DFT results

Compound  Symmetry  System  Method  Computed band gap [eV]
Ge4SeTe3  Pm  ε_[100] = -0.8%, uniaxial  LDA  0.21
YSiNO2  Imma  -  HSE06  3.81